Relaxed structures from a DFT study of these cases:
- an O vacancy with 2 N in place of 2 O beside it near the interface of amorphous HfO2 on amorphous SiO2
- an O vacancy near the interface of amorphous HfO2 on amorphous SiO2

They can include metastable forms and reference structures, such as a clean host or a free molecule. Learned potentials proposed many of the starting structures, and made any amorphous part.

A periodic cell (Hf40N2O147Si35, charge +4, net moment 2 μB), relaxed in r2SCAN:
224
Lattice="11 0 0 0 11 0 0 0 24.3671" pbc="T T T"
Hf 8.019 7.346 0.052
Si 7.983 2.303 0.184
O 7.011 3.627 0.205
Hf 3.221 10.724 0.192
O 0.686 8.621 0.43
O 1.158 3.256 0.533
Hf 4.328 7.604 0.79
O 7.021 1.169 0.934
O 9.324 2.743 1.032
Hf 10.61 4.644 1.066
O 8.747 5.728 1.243
O 6.241 8.051 1.237
Hf 10.762 10.241 1.226
O 1.542 0.212 1.306
O 9.001 8.627 1.423
Hf 7.256 10.011 1.489
O 3.932 0.826 1.832
O 3.338 9.208 1.885
O 9.071 0.104 2.002
Hf 2.211 2.1 1.993
O 0.577 5.94 2.301
O 4.188 3.302 2.354
O 3.421 6.67 2.387
Hf 5.666 1.884 2.517
O 7.393 2.915 2.906
Hf 7.832 4.897 2.861
O 0.222 9.065 2.947
O 5.784 10.713 2.892
O 0.247 1.611 2.976
Hf 9.272 1.866 3.05
O 9.78 4.145 3.167
Hf 1.687 7.625 3.156
O 1.678 3.6 3.355
O 5.909 5.451 3.367
O 7.621 9.237 3.38
Hf 3.929 4.986 3.472
Hf 9.364 8.289 3.466
Hf 3.715 10.432 3.472
O 2.66 1.083 3.959
O 8.245 6.61 3.972
Hf 0.334 5.017 4.285
O 8.26 0.612 4.428
O 5.55 1.597 4.517
O 10.934 7.115 4.534
O 2.816 8.725 4.478
O 2.195 5.971 4.554
Hf 6.665 10.229 4.83
Hf 1.116 2.042 4.878
O 9.967 2.385 5.189
O 3.881 3.793 5.176
O 7.447 4.403 5.234
Hf 6.603 6.294 5.303
O 4.635 10.281 5.306
O 6.137 8.268 5.355
O 0.282 0.179 5.492
O 4.525 6.267 5.465
O 9.285 9.009 5.456
O 1.249 3.856 5.837
O 10.076 5.235 5.959
Hf 9.277 0.377 6.127
Hf 4.473 2.088 6.057
Hf 4.181 8.314 6.058
Hf 8.853 3.668 6.322
Hf 2.813 5.157 6.431
Hf 9.98 7.334 6.353
O 2.339 1.445 6.591
O 7.373 10.633 6.734
O 8.033 6.695 6.856
Hf 1.207 10.524 7.114
O 8.44 1.875 7.221
O 0.44 8.492 7.168
O 5.982 2.776 7.276
O 2.811 9.361 7.342
O 3.356 6.848 7.591
O 3.575 3.715 7.717
O 1.118 5.807 7.711
O 4.627 0.764 7.805
O 5.116 8.734 7.912
O 10.43 10.969 7.954
O 5.847 5.705 8.077
Hf 6.782 0.934 8.216
O 9.072 4.213 8.384
Hf 2.453 2.187 8.546
Hf 1.665 7.643 8.569
Hf 7.79 6.103 8.795
O 0.805 3.086 8.857
Hf 4.017 10.174 8.93
O 2.1 0.245 8.952
Hf 5.357 3.839 8.964
O 9.778 6.751 8.981
Hf 10.951 4.825 9.078
Hf 4.883 7.234 9.235
O 8.556 0.973 9.591
O 6.091 10.465 9.552
O 6.917 7.615 9.691
O 3.17 8.332 9.721
O 6.414 2.275 9.788
O 0.459 9.037 9.84
O 3.855 2.568 10
O 7.114 4.588 9.995
Hf 10.236 10.85 9.952
Hf 8.335 2.966 10.126
N 4.186 5.348 10.212
O 0.947 6.276 10.306
O 9.063 9.317 10.668
O 10.099 3.959 10.849
Hf 10.328 7.644 10.761
Hf 7.03 9.365 10.923
N 3.357 5.13 11.087
O 5.086 8.431 11.182
O 3.867 10.723 11.189
O 10.764 1.226 11.259
Hf 4.145 1.661 11.703
O 8.792 6.684 11.697
Si 4.121 9.36 12.106
O 7.281 10.949 12.082
O 8.313 2.408 12.203
Hf 1.816 5.755 12.297
O 2.488 2.183 12.542
Hf 10.347 2.698 12.485
O 0.395 7.253 12.572
O 5.741 1.991 12.766
O 2.785 8.787 12.81
Si 7.213 1.325 12.894
O 7.076 8.197 12.893
Si 8.216 7.034 13.147
O 0.703 4.351 13.302
O 5.088 9.814 13.358
O 3.061 6.27 13.672
O 2.098 10.988 13.807
Si 1.832 1.56 13.915
O 0.259 1.845 13.987
O 7.622 5.803 13.995
O 9.336 7.815 14.039
Si 10.913 7.561 14.131
Si 6.106 8.795 14.13
Si 2.185 9.452 14.209
O 7.682 1.099 14.42
O 9.514 4.138 14.547
O 5.305 7.489 14.613
O 0.731 8.852 14.57
Si 0.069 4.634 14.844
O 4.897 4.812 14.849
Si 4.206 6.285 14.813
O 0.248 6.237 14.987
O 2.677 2.212 15.09
O 7.14 9.579 15.074
Si 8.183 4.892 15.225
O 3.117 9.253 15.486
Si 7.808 10.993 15.607
O 7.079 3.877 15.796
Si 5.48 3.955 16.121
O 9.349 10.959 16.111
O 0.61 3.938 16.156
O 3.509 6.493 16.249
O 4.909 2.451 16.292
O 8.745 5.831 16.405
Si 3.386 1.962 16.524
O 6.991 0.378 16.933
O 3.187 0.44 16.969
O 0.398 1.394 16.956
Si 3.477 9.86 16.951
O 5.053 9.724 17.119
Si 10.047 0.616 17.44
Si 0.936 2.882 17.374
O 5.02 4.723 17.48
O 2.54 2.874 17.562
Si 4.309 6.18 17.627
O 5.537 7.208 17.741
Si 6.274 10.349 17.945
Si 8.943 5.791 18.026
O 2.726 9.046 18.104
O 9.155 1.749 18.202
O 10.334 6.515 18.398
O 7.181 9.079 18.401
O 8.801 4.272 18.506
O 10.307 10.473 18.549
O 0.21 3.31 18.745
O 3.28 6.486 18.823
O 7.818 6.574 18.823
Si 6.631 7.618 18.845
Si 9.64 3.034 19.075
O 5.88 0.149 19.283
Si 2.688 7.943 19.291
O 1.176 7.781 19.719
Si 10.681 7.237 19.811
Si 9.784 10.139 20.055
O 9.762 8.529 20.181
O 6.001 7.527 20.326
O 8.312 10.733 20.363
Si 6.843 0.368 20.563
O 3.575 8.451 20.563
O 9.415 2.832 20.665
O 6.954 1.952 20.83
O 10.496 6.124 20.99
O 10.793 10.852 21.116
Si 4.721 7.566 21.305
Si 8.113 2.75 21.617
O 4.049 6.143 21.674
O 6.117 10.669 21.826
O 7.603 4.22 22.049
O 0.892 1.849 22.549
O 1.012 7.488 22.494
Si 0.328 0.312 22.557
Si 10.66 6.534 22.551
O 2.508 4.076 22.723
O 5.323 8.279 22.663
O 5.087 4.082 22.887
Si 3.804 5.074 22.881
O 1.639 10.278 22.904
O 8.389 1.952 23.025
O 9.381 7.366 23.049
Si 6.069 9.677 23.064
Si 6.58 4.542 23.267
Si 1.525 8.659 23.438
Si 1.88 2.774 23.453
O 10.834 5.319 23.62
O 6.676 6.075 23.691
O 10.354 0.005 23.788
O 3.097 8.648 23.837
O 7.497 9.381 23.787
O 2.983 1.76 24.106
O 3.775 5.934 24.246
O 5.208 10.297 24.309

A periodic cell (Hf40N2O147Si35, charge +6), relaxed in HSE06:
224
Lattice="11 0 0 0 11 0 0 0 24.3671" pbc="T T T"
Si 8.022 2.338 0.219
Hf 3.253 10.706 0.188
O 7.098 3.727 0.349
O 0.746 8.636 0.361
O 1.234 3.253 0.503
Hf 4.377 7.578 0.786
O 7.045 1.208 0.931
O 9.37 2.782 1.035
Hf 10.716 4.679 0.981
O 8.893 5.793 1.078
O 6.286 8.082 1.187
Hf 10.805 10.232 1.166
O 1.594 0.205 1.341
O 9.04 8.662 1.311
Hf 7.274 10.01 1.423
O 3.959 0.811 1.853
O 3.367 9.169 1.884
O 9.13 0.128 1.957
Hf 2.266 2.118 1.967
O 0.661 5.942 2.256
O 4.218 3.27 2.357
O 3.495 6.623 2.405
Hf 5.712 1.878 2.498
Hf 7.864 4.851 2.53
O 7.468 2.903 2.941
O 0.243 9.015 2.871
O 5.824 10.681 2.868
O 0.332 1.663 2.989
Hf 9.324 1.86 3.035
O 9.793 4.19 3.088
Hf 1.741 7.611 3.118
O 5.975 5.304 3.319
Hf 9.391 8.21 3.33
O 7.655 9.181 3.273
O 1.776 3.63 3.357
Hf 3.769 10.419 3.444
Hf 3.927 4.933 3.509
O 8.252 6.477 3.799
O 2.806 1.117 4.099
Hf 0.336 5.034 4.233
O 8.305 0.568 4.389
O 10.935 7.102 4.448
O 5.639 1.576 4.463
O 2.863 8.729 4.456
O 2.199 5.972 4.569
Hf 6.753 10.148 4.764
Hf 1.146 2.068 4.864
Hf 6.646 6.222 5.12
O 9.962 2.381 5.165
O 3.845 3.682 5.26
O 6.124 8.219 5.284
O 9.222 8.933 5.296
O 4.692 10.309 5.296
O 4.56 6.185 5.377
O 0.281 0.199 5.457
O 7.293 4.413 5.672
O 1.206 3.879 5.839
Hf 4.39 1.826 5.893
O 10.068 5.279 5.893
Hf 4.202 8.262 5.986
Hf 9.283 0.445 6.109
Hf 9.933 7.352 6.245
Hf 8.905 3.686 6.357
Hf 2.814 5.095 6.429
O 2.276 1.442 6.64
O 7.441 10.588 6.682
O 8.029 6.734 6.875
O 0.392 8.479 7.081
Hf 1.197 10.54 7.069
O 5.865 2.589 7.213
O 8.414 1.89 7.251
O 2.772 9.311 7.331
O 3.379 6.85 7.485
O 4.579 0.649 7.769
O 3.503 3.803 7.886
O 1.164 5.79 7.921
O 5.125 8.74 7.851
O 10.446 10.954 7.919
Hf 6.747 0.786 8.178
O 5.71 5.647 8.247
O 9.142 4.186 8.383
Hf 1.687 7.696 8.434
Hf 2.437 2.179 8.579
Hf 7.788 6.019 8.744
Hf 5.394 3.636 8.796
O 0.797 3.035 8.949
Hf 3.95 10.155 8.946
O 2.09 0.213 8.961
Hf 4.951 7.312 9.131
O 9.742 6.6 9.173
Hf 10.959 4.779 9.251
O 8.522 0.799 9.546
O 6.031 10.367 9.565
O 6.425 2.134 9.709
O 6.942 7.553 9.69
O 3.184 8.246 9.682
O 0.448 8.909 9.777
O 7.103 4.434 9.877
Hf 10.219 10.769 9.92
O 3.885 2.547 10.04
Hf 8.341 2.824 10.042
O 0.895 6.023 10.704
O 9.054 9.259 10.7
N 4.294 5.477 10.82
Hf 10.291 7.62 10.817
O 10.009 3.824 10.883
Hf 7.01 9.308 10.958
O 10.689 1.126 11.243
O 5.07 8.352 11.226
O 3.804 10.621 11.186
N 3.502 4.97 11.365
Hf 4.085 1.553 11.725
O 8.861 6.685 11.923
O 8.238 2.317 12.136
Si 4.095 9.289 12.139
O 7.216 10.893 12.089
O 2.457 2.167 12.544
Hf 10.255 2.575 12.502
O 5.679 1.947 12.74
Hf 1.469 5.89 12.669
O 0.32 7.573 12.66
Si 7.149 1.282 12.875
O 2.771 8.749 12.903
O 7.084 8.211 12.975
O 0.612 4.211 13.334
Si 8.208 7.064 13.32
O 5.063 9.807 13.357
O 3.161 6.187 13.538
O 2.138 10.993 13.817
Si 1.806 1.558 13.929
O 0.222 1.746 13.982
O 7.59 5.834 14.145
Si 10.85 7.713 14.243
Si 6.075 8.827 14.179
O 9.275 7.844 14.299
Si 2.206 9.479 14.29
O 7.633 1.11 14.399
O 9.424 4.037 14.463
O 5.277 7.505 14.629
O 0.341 6.186 14.668
Si 10.942 4.563 14.845
Si 4.219 6.265 14.778
O 0.762 8.89 14.77
O 4.937 4.816 14.855
O 2.622 2.266 15.091
O 7.082 9.634 15.127
Si 8.177 4.819 15.267
O 3.164 9.309 15.536
Si 7.773 0.053 15.632
O 7.056 3.905 15.935
O 9.318 0.068 16.115
O 3.4 6.458 16.145
O 0.526 4.001 16.18
Si 5.443 4 16.187
O 4.84 2.514 16.346
O 9.072 5.6 16.354
Si 3.31 2.033 16.542
O 3.057 0.521 16.986
O 6.999 0.472 16.966
O 0.346 1.486 17.002
Si 3.441 9.964 17
O 5.013 9.935 17.15
Si 0.883 2.963 17.419
Si 9.981 0.729 17.466
O 4.963 4.839 17.487
O 2.484 2.978 17.56
Si 4.144 6.241 17.581
O 5.247 7.398 17.751
Si 8.956 5.84 17.979
Si 6.242 10.485 17.99
O 2.706 9.116 18.125
O 9.121 1.899 18.215
O 7.637 6.655 18.254
O 10.257 6.678 18.391
O 7.063 9.164 18.444
O 10.211 10.571 18.559
O 8.767 4.435 18.714
O 3.048 6.485 18.726
Si 6.513 7.667 18.71
O 0.173 3.432 18.776
Si 9.615 3.144 19.14
O 5.88 0.316 19.309
Si 2.64 7.976 19.27
O 1.127 7.956 19.731
Si 10.653 7.358 19.805
Si 9.741 10.218 20.073
O 6.078 7.38 20.24
O 9.691 8.606 20.195
O 8.293 10.843 20.416
O 3.642 8.367 20.491
Si 6.829 0.493 20.598
O 9.432 2.878 20.724
O 6.946 2.071 20.885
O 10.545 6.183 20.926
O 10.819 10.878 21.098
Si 4.805 7.507 21.226
Si 8.129 2.824 21.666
O 4.167 6.086 21.651
O 6.083 10.776 21.837
O 7.667 4.292 22.162
O 1.117 7.482 22.444
Si 0.403 0.321 22.516
O 0.988 1.845 22.508
Si 10.764 6.541 22.485
O 5.396 8.305 22.54
O 2.599 4.046 22.694
Si 3.872 5.059 22.875
O 1.71 10.279 22.869
O 5.153 4.065 22.994
O 9.483 7.371 22.982
Si 6.074 9.709 23.005
O 8.378 2.005 23.062
Si 1.963 2.758 23.422
Si 6.62 4.59 23.355
Si 1.606 8.658 23.386
O 10.956 5.32 23.535
O 7.518 9.418 23.707
O 10.436 0.044 23.756
O 6.662 6.119 23.776
O 3.17 8.65 23.824
O 3.034 1.744 24.124
O 3.782 5.948 24.216
Hf 8.086 7.42 24.286
O 5.243 10.29 24.294

A periodic cell (Hf40N2O147Si35, charge +5, net moment 1 μB), relaxed in HSE06:
224
Lattice="11 0 0 0 11 0 0 0 24.3671" pbc="T T T"
Hf 8.018 7.346 0.027
Si 7.99 2.31 0.186
O 7.006 3.622 0.22
Hf 3.221 10.716 0.187
O 0.703 8.616 0.41
O 1.163 3.257 0.527
Hf 4.337 7.588 0.778
O 7.037 1.167 0.934
O 9.327 2.758 1.033
Hf 10.62 4.654 1.046
O 8.761 5.733 1.239
O 6.245 8.059 1.221
Hf 10.774 10.227 1.191
O 1.552 0.205 1.327
O 9.002 8.635 1.394
Hf 7.263 10.004 1.464
O 3.935 0.821 1.832
O 3.342 9.193 1.882
O 9.102 0.106 1.99
Hf 2.225 2.107 1.98
O 0.595 5.938 2.299
O 4.206 3.292 2.357
O 3.435 6.65 2.385
Hf 5.683 1.876 2.493
Hf 7.845 4.884 2.841
O 7.412 2.904 2.905
O 0.229 9.049 2.918
O 5.788 10.704 2.874
O 0.278 1.653 2.987
Hf 9.29 1.862 3.033
Hf 1.704 7.623 3.134
O 9.791 4.15 3.166
O 1.732 3.623 3.358
O 5.914 5.432 3.371
Hf 9.372 8.287 3.429
O 7.63 9.238 3.352
Hf 3.918 4.964 3.474
Hf 3.721 10.433 3.451
O 8.247 6.609 3.95
O 2.709 1.109 3.995
Hf 0.35 5.029 4.269
O 8.277 0.607 4.414
O 5.583 1.578 4.496
O 10.934 7.116 4.51
O 2.826 8.73 4.467
O 2.205 5.981 4.566
Hf 6.681 10.229 4.797
Hf 1.13 2.056 4.869
O 9.973 2.381 5.194
O 3.89 3.779 5.214
O 7.46 4.414 5.239
Hf 6.609 6.299 5.25
O 6.126 8.273 5.333
O 4.639 10.293 5.294
O 9.278 8.997 5.418
O 0.289 0.192 5.484
O 4.533 6.269 5.471
O 1.254 3.868 5.837
Hf 4.453 2.016 5.994
O 10.095 5.248 5.954
Hf 4.181 8.317 6.027
Hf 9.282 0.405 6.114
Hf 8.873 3.68 6.31
Hf 9.964 7.341 6.31
Hf 2.822 5.151 6.435
O 2.331 1.448 6.604
O 7.396 10.629 6.708
O 8.023 6.67 6.864
Hf 1.202 10.526 7.096
O 8.425 1.89 7.217
O 5.948 2.736 7.247
O 0.422 8.481 7.152
O 2.787 9.328 7.352
O 3.382 6.838 7.611
O 4.622 0.743 7.787
O 3.558 3.756 7.787
O 1.143 5.811 7.78
O 5.117 8.76 7.89
O 10.444 10.971 7.944
O 5.811 5.692 8.15
Hf 6.78 0.888 8.194
O 9.078 4.207 8.384
Hf 2.455 2.19 8.55
Hf 1.679 7.671 8.538
Hf 7.79 6.07 8.79
O 2.104 0.24 8.944
O 0.822 3.087 8.9
Hf 5.382 3.757 8.906
Hf 3.991 10.189 8.937
O 9.77 6.705 9.048
Hf 10.948 4.817 9.114
Hf 4.923 7.298 9.181
O 8.555 0.928 9.571
O 6.071 10.444 9.56
O 6.433 2.232 9.746
O 6.933 7.61 9.68
O 3.186 8.329 9.717
O 0.458 9 9.829
Hf 10.233 10.834 9.943
O 3.877 2.536 10.014
O 7.095 4.542 9.976
Hf 8.339 2.925 10.104
N 4.145 5.327 10.319
O 0.942 6.2 10.42
O 9.064 9.306 10.674
Hf 10.311 7.643 10.778
O 10.07 3.924 10.852
Hf 7.028 9.355 10.939
N 3.323 5.13 11.098
O 5.091 8.395 11.194
O 3.846 10.679 11.189
O 10.74 1.206 11.255
Hf 4.13 1.614 11.721
O 8.812 6.695 11.77
Si 4.113 9.322 12.11
O 7.276 10.935 12.085
O 8.299 2.382 12.185
Hf 1.705 5.835 12.403
Hf 10.324 2.674 12.487
O 2.5 2.204 12.558
O 0.363 7.341 12.62
O 5.735 1.973 12.744
O 2.785 8.759 12.847
Si 7.204 1.312 12.891
O 7.085 8.205 12.917
Si 8.214 7.044 13.206
O 0.667 4.359 13.304
O 5.083 9.803 13.345
O 3.152 6.199 13.592
O 2.087 10.99 13.754
Si 1.835 1.564 13.919
O 0.267 1.855 13.983
O 7.612 5.809 14.035
O 9.314 7.821 14.13
Si 6.101 8.807 14.142
Si 10.889 7.61 14.197
Si 2.184 9.476 14.227
O 7.671 1.101 14.415
O 9.498 4.135 14.536
O 5.308 7.492 14.61
O 0.735 8.88 14.625
Si 4.245 6.262 14.796
Si 0.04 4.633 14.857
O 4.937 4.799 14.852
O 0.294 6.239 14.944
O 2.683 2.178 15.105
O 7.123 9.6 15.083
Si 8.181 4.881 15.247
O 3.119 9.318 15.499
Si 7.801 0.01 15.616
O 7.085 3.879 15.842
O 9.342 10.989 16.112
O 0.591 3.949 16.16
Si 5.483 3.956 16.151
O 3.493 6.474 16.198
O 4.896 2.464 16.321
O 8.812 5.797 16.401
Si 3.374 1.976 16.555
O 6.991 0.395 16.941
O 3.16 0.47 17.034
O 0.388 1.417 16.968
Si 3.462 9.897 16.98
O 5.037 9.776 17.131
Si 10.036 0.641 17.447
Si 0.922 2.9 17.388
O 5.006 4.751 17.48
O 2.524 2.913 17.56
Si 4.267 6.193 17.605
O 5.465 7.25 17.738
Si 8.943 5.8 18.029
Si 6.262 10.38 17.957
O 2.711 9.052 18.102
O 9.153 1.779 18.206
O 10.315 6.545 18.406
O 7.14 9.095 18.412
O 8.794 4.298 18.549
O 10.289 10.492 18.546
O 7.771 6.588 18.732
O 0.201 3.335 18.754
O 3.213 6.481 18.779
Si 6.591 7.628 18.82
Si 9.635 3.053 19.091
O 5.884 0.191 19.288
Si 2.668 7.942 19.279
O 1.16 7.812 19.722
Si 10.67 7.262 19.816
Si 9.778 10.156 20.054
O 9.749 8.548 20.183
O 6.001 7.493 20.312
O 8.313 10.756 20.367
O 3.579 8.424 20.539
Si 6.846 0.388 20.57
O 9.415 2.84 20.677
O 6.953 1.965 20.855
O 10.495 6.14 20.983
O 10.806 10.856 21.104
Si 4.723 7.548 21.286
Si 8.117 2.76 21.629
O 4.056 6.127 21.662
O 6.116 10.671 21.817
O 7.611 4.226 22.072
Si 0.35 0.31 22.537
O 0.919 1.842 22.537
Si 10.669 6.539 22.541
O 1.021 7.488 22.482
O 5.322 8.275 22.638
O 2.52 4.065 22.72
O 5.091 4.074 22.892
Si 3.811 5.065 22.871
O 1.656 10.273 22.897
O 8.399 1.964 23.034
O 9.39 7.362 23.044
Si 6.061 9.673 23.044
Si 6.577 4.537 23.279
Si 1.889 2.771 23.448
Si 1.54 8.654 23.42
O 10.847 5.328 23.61
O 6.667 6.065 23.715
O 10.379 0.007 23.768
O 3.106 8.644 23.837
O 7.487 9.373 23.769
O 2.978 1.76 24.129
O 3.777 5.931 24.231
O 5.204 10.298 24.289

A periodic cell (Hf40N2O147Si35, charge +4), relaxed in HSE06:
224
Lattice="11 0 0 0 11 0 0 0 24.3671" pbc="T T T"
Hf 8.014 7.335 0.034
Si 7.984 2.296 0.173
O 7.002 3.609 0.183
Hf 3.21 10.685 0.213
O 0.698 8.586 0.423
O 1.142 3.25 0.533
Hf 4.322 7.562 0.809
O 7.03 1.154 0.921
O 9.311 2.747 1.034
Hf 10.586 4.646 1.059
O 8.726 5.717 1.246
O 6.231 8.04 1.229
Hf 10.749 10.186 1.203
O 1.518 0.18 1.335
O 8.994 8.623 1.415
Hf 7.269 9.995 1.482
O 3.926 0.788 1.843
O 3.349 9.188 1.901
O 9.093 0.106 1.996
Hf 2.207 2.076 1.982
O 4.18 3.254 2.317
O 0.552 5.93 2.321
O 3.387 6.637 2.385
Hf 5.667 1.851 2.501
O 7.383 2.888 2.896
Hf 7.785 4.877 2.855
O 0.209 9.024 2.946
O 5.803 10.713 2.896
O 0.255 1.685 2.997
Hf 9.27 1.866 3.045
O 9.757 4.142 3.167
Hf 1.691 7.61 3.187
O 1.766 3.636 3.345
Hf 3.832 4.899 3.431
O 5.839 5.427 3.372
O 7.633 9.229 3.372
Hf 9.362 8.252 3.485
Hf 3.715 10.422 3.48
O 8.198 6.593 3.938
O 2.647 1.072 3.956
Hf 0.317 5.016 4.281
O 8.279 0.605 4.432
O 5.519 1.605 4.513
O 2.82 8.723 4.503
O 2.191 5.971 4.558
O 10.925 7.088 4.564
Hf 6.699 10.217 4.828
Hf 1.114 2.05 4.877
O 9.942 2.404 5.223
O 3.894 3.846 5.208
O 7.398 4.404 5.184
Hf 6.564 6.303 5.257
O 4.66 10.26 5.291
O 6.154 8.28 5.392
O 0.267 0.211 5.502
O 9.245 8.906 5.463
O 4.511 6.337 5.591
O 1.247 3.867 5.825
O 10.034 5.216 5.934
Hf 4.468 2.11 6.055
Hf 4.2 8.36 6.101
Hf 9.272 0.459 6.16
Hf 8.784 3.706 6.318
Hf 9.966 7.288 6.399
Hf 2.794 5.204 6.452
O 2.358 1.463 6.568
O 7.406 10.653 6.728
O 7.959 6.588 6.897
Hf 1.187 10.514 7.108
O 8.393 1.922 7.238
O 0.4 8.539 7.162
O 5.931 2.823 7.309
O 2.795 9.344 7.378
O 0.993 5.922 7.607
O 4.655 0.718 7.746
O 3.524 3.771 7.755
O 3.327 6.789 7.762
O 10.439 0.022 7.962
O 5.085 8.723 7.997
Hf 6.756 0.919 8.223
O 5.707 5.717 8.319
O 9.005 4.245 8.376
Hf 2.394 2.208 8.506
Hf 1.64 7.7 8.565
O 0.784 3.157 8.847
O 2.084 0.261 8.922
Hf 7.725 6.104 8.873
Hf 5.302 3.794 8.999
Hf 10.895 4.876 9.027
O 9.729 6.765 9.016
Hf 3.994 10.248 9.017
Hf 4.824 7.316 9.317
O 6.096 10.474 9.542
O 8.54 0.954 9.581
O 6.406 2.263 9.777
O 6.864 7.636 9.754
O 3.124 8.406 9.77
O 0.44 9.041 9.831
O 3.845 2.437 9.883
O 7.06 4.563 10.045
Hf 10.217 10.861 9.969
Hf 8.314 2.958 10.113
O 1 6.262 10.235
O 9.079 9.31 10.7
O 10.053 4.001 10.784
N 3.754 5.101 10.808
Hf 10.357 7.643 10.804
Hf 7.042 9.411 10.948
O 5.056 8.547 11.224
O 3.946 10.887 11.219
O 10.734 1.256 11.252
N 3.524 4.236 11.656
O 8.796 6.684 11.674
Hf 4.085 1.933 11.79
Hf 2.055 5.758 12.12
O 7.33 10.995 12.075
O 8.312 2.446 12.179
Si 4.162 9.55 12.165
Hf 10.354 2.777 12.434
O 0.49 7.205 12.536
O 2.348 1.908 12.599
O 5.757 2.007 12.793
Si 7.231 1.359 12.901
O 7.141 8.245 12.889
O 2.814 9.043 12.875
O 0.781 4.383 13.148
Si 8.272 7.067 13.135
O 5.189 9.904 13.391
O 3.234 6.432 13.472
O 1.381 10.879 13.923
Si 1.64 1.445 13.992
O 7.661 5.855 13.985
O 9.447 7.811 13.974
O 0.177 2.094 14.076
Si 0.006 7.429 14.103
Si 6.186 8.859 14.133
Si 2.095 9.509 14.283
O 7.722 1.121 14.418
O 9.524 4.12 14.393
O 5.387 7.559 14.619
Si 0.119 4.513 14.703
O 4.916 4.87 14.73
Si 4.276 6.365 14.707
O 0.91 8.547 14.748
O 0.244 6.097 14.94
O 2.683 1.872 15.11
Si 8.236 4.874 15.149
O 7.242 9.6 15.08
O 3.137 9.633 15.477
Si 7.875 0.026 15.609
O 7.083 3.897 15.692
Si 5.486 4.003 16.004
O 9.414 0.006 16.109
O 0.599 3.873 16.071
O 3.517 6.555 16.113
O 4.894 2.514 16.174
O 8.837 5.729 16.362
Si 3.419 1.966 16.546
O 7.054 0.379 16.942
O 0.475 1.381 17.002
Si 3.516 9.98 17.011
O 5.089 9.758 17.109
O 3.329 0.552 17.285
Si 0.961 2.908 17.335
O 5.022 4.785 17.348
Si 10.106 0.625 17.454
O 2.566 2.986 17.463
Si 4.273 6.217 17.515
O 5.464 7.265 17.726
Si 6.312 10.359 17.943
Si 8.958 5.762 17.984
O 2.734 9.05 18.05
O 9.223 1.76 18.213
O 10.318 6.516 18.395
O 7.171 9.068 18.42
O 8.814 4.272 18.545
O 10.335 10.465 18.549
O 0.245 3.358 18.706
O 3.206 6.464 18.691
O 7.772 6.549 18.668
Si 6.606 7.599 18.8
Si 9.691 3.05 19.078
Si 2.682 7.925 19.213
O 5.93 0.169 19.278
O 1.181 7.785 19.686
Si 10.689 7.233 19.796
Si 9.813 10.13 20.051
O 9.777 8.523 20.178
O 6.023 7.431 20.296
O 8.352 10.734 20.365
O 3.608 8.397 20.469
Si 6.888 0.376 20.558
O 9.476 2.837 20.67
O 7.012 1.957 20.823
O 10.509 6.126 20.981
O 10.835 10.827 21.111
Si 4.733 7.532 21.253
Si 8.167 2.752 21.611
O 4.034 6.134 21.666
O 6.158 10.688 21.822
O 7.647 4.216 22.047
Si 10.662 6.529 22.54
O 1.017 7.476 22.484
Si 0.357 0.283 22.552
O 0.92 1.819 22.554
O 5.32 8.292 22.59
O 2.532 4.045 22.739
O 5.112 4.074 22.834
Si 3.823 5.053 22.866
O 1.665 10.248 22.917
O 8.422 1.957 23.025
O 9.386 7.359 23.045
Si 6.058 9.674 23.035
Si 6.597 4.529 23.239
Si 1.539 8.627 23.437
Si 1.882 2.758 23.468
O 10.828 5.323 23.619
O 6.687 6.059 23.671
O 7.472 9.36 23.785
O 10.376 10.968 23.771
O 3.104 8.605 23.858
O 2.96 1.742 24.158
O 3.816 5.896 24.242
O 5.184 10.296 24.266
